Calculated properties

At the DFT-r2SCAN level, a neutral C-on-Si antisite in Ge2SiC (P-4m2) (32-atom cell) shows an electronic density of states near the Fermi level (within about 0.4 eV) of 0.051 states/eV per atom.
According to HSE06@PBE, the (100) surface of Mg2Cd2HgTeSe4 (C2) (14.5 Å film) (remark: doubtful: the cells may differ in a second way, such as a distortion that only some of them made, so their differences needn't come from the stated change) has a calculated band gap Eg of 1.83 eV.
At the Stillinger-Weber (force field) level, ZnHgCd4Se3Te3 (Cm) shows a bulk elastic modulus of 51 GPa.
According to PET-OMat-S (machine-learned potential), the (11-20) surface of GeSiC (P3m1) (8.2 Å film) has a surface energy σ of 0.91 J/m2.
According to MACE-MPA-0 (machine-learned potential), a neutral Ga vacancy in LuGa3 (Pm-3m) (32-atom cell, Ga-rich) has an E_f of 1.05 eV.
According to DFT-PBE, a (11-20)-oriented surface of CdPb3S4 (R-3m) (8.2 Å film) has a surface energy σ of 0.23 J/m2.
According to PBE+D2, Ga2NiS4 (P-3m1) (remark: not the ground state) has a largest atomic spin magnetic moment of 1.285 μ_B.
At the DFT (LDA) level, an In_Ga⁰ center (next to 1 Ga and 3 Te) in ordered In0.25Ga0.75Te0.5Se0.5 (P3m1) (32-atom cell, from the pure elements) (remark: doubtful: it includes the strain energy of another functional's geometry) shows an E_f of 0.19 eV.